First-principles data

formula & space group & system & functional & remark & result \\
\hline
orthorhombic Co6Mg3AlSi2 & Immm & - & DFT (PBEsol) & - & K0 171 GPa \\
theta-CuGa2(001) surface & - & d_slab = 11.5 Å & r2SCAN+D3(BJ) & doubtful: it includes the strain energy of another functional's geometry & surface energy 1.38 J/m^2 \\
trigonal BaZn2Sb2(11-20) surface & P-3m1 & d_slab = 4.5 Å & DFT (r2SCAN) & - & electron affinity 2.63 eV \\
CoPdSn2 & P-3m1 & (10-10) surface, 10.2 Å film & DFT (PBEsol) & - & D(E) averaged from about 0.2 eV below to about 0.2 eV above EF 0.696 states/eV per atom \\
monoclinic ordered Hf0.75Ti0.25S1.75Se0.25 & Cm & neutral S monovacancy (V(S)) (site 3 of 7), supercell of 36 atoms & r2SCAN+rVV10 & - & M_tot per cell 2 μB; largest on-site spin moment 0.591 μB \\
BaSnBi2 & Cmcm & (010) surface, 12.3 Å film & DFT (r2SCAN) & - & D(E) averaged from about 0.2 eV below to about 0.2 eV above EF 0.334 states/eV per atom \\
monoclinic gallium germanium telluride (GaGeTe) & C2/m & - & rev-vdW-DF2 & - & volume per atom 28.2 Å3/atom \\
V4Ni2P3 & Amm2 & (010) surface, 5.2 Å film & DFT (r2SCAN) & doubtful & WF 4.01 eV \\
monoclinic Na2ScSbTe4 & P2/m & neutral antisite Te on the Sb sublattice (Te(Sb)), 32-site supercell, all Δμ = 0 relative to the elemental phases & DFT (PBEsol) & doubtful & E_form 1.21 eV \\
trigonal Nb2Si3C5 & P3m1 & neutral C monovacancy (V(C)) (site 1 of 5), supercell of 40 atoms & DFT (r2SCAN) & - & mean outward displacement of first-shell atoms from the defect site 0.223 Å; largest displacement of a host atom 0.584 Å \\
MAX-phase Ti2GaC(11-20) surface & - & d_slab = 7.6 Å & r2SCAN+SOC & doubtful: it includes the strain energy of another functional's geometry & surface energy 2.52 J/m^2 \\
tetragonal Hf2NbAg & P4/mmm & - & DFT (r2SCAN) & - & heat of formation 0.01 eV atom⁻¹ \\
trigonal ZrSn4S2Se8 & P3m1 & neutral Sn monovacancy (V(Sn)) (site 4 of 4), 45-site supercell, all Δμ = 0 relative to the elemental phases & SCAN+rVV10 & doubtful: it includes the strain energy of another functional's geometry & E_form 4.97 eV \\
tetragonal ZrTaSi(100) surface & P4/nmm & d_slab = 7.6 Å & DFT (r2SCAN) & - & D(E) averaged from about 0.2 eV below to about 0.2 eV above EF 0.899 states/eV per atom \\
tetragonal Ba2Ca2PBiO & I4mm & neutral Ca interstitial (Ca(i)), 35-site supercell, all Δμ = 0 relative to the elemental phases & DFT (r2SCAN) & - & E_form 2.47 eV \\
WMo2Al8 & C2/m & - & mBEEF & - & D(E) averaged from about 0.4 eV below to about 0.4 eV above EF 0.167 states/eV per atom \\
delta-tungsten mononitride & - & Rh-for-W substitution (Rh(W)), on 1 of 18 sublattice sites & DFT (PBEsol) & - & D(E) averaged from about 0.4 eV below to about 0.4 eV above EF 0.439 states/eV per atom \\
C11b Cr2Al & - & Ni-for-Al substitution (Ni(Al)), 11.1% Ni doping & DFT (LDA) & - & D(E) averaged from about 0.4 eV below to about 0.4 eV above EF 0.854 states/eV per atom \\
rhombohedral KTlI2(11-20) surface & R-3m & d_slab = 7.4 Å & DFT (LDA) & - & calculated lowest direct band-gap energy E_dir 2.256 eV \\
double perovskite Sr2AlTaO6 & Fm-3m & Na substituting for Ta, 1 in 4 & DFT (PBEsol) & doubtful: the moment doesn't fit the electron count, so bands are partly filled on this k-mesh & M_tot per cell 2.889 μB; largest on-site spin moment 0.275 μB \\
hexagonal SrCu3Si2 & P6_3/mmc & As-for-Si substitution (As(Si)), on 1 of 12 sublattice sites & WC & - & D(E) averaged from about 0.4 eV below to about 0.4 eV above EF 0.371 states/eV per atom \\
W3Mo & P4/mmm & neutral O interstitial, 32-atom cell & DFT (r2SCAN) & - & largest displacement of a host atom 0.224 Å \\
orthorhombic Ta2Ti2Mo5 & Fmm2 & - & SCAN+rVV10 & - & D(E) averaged from about 0.4 eV below to about 0.4 eV above EF 0.929 states/eV per atom \\
RbTlZn2Sb2 & P-3m1 & (11-20) surface, 9.0 Å film & MS-B86bl & doubtful: it includes the strain energy of another functional's geometry & surface energy 0.31 J/m^2 \\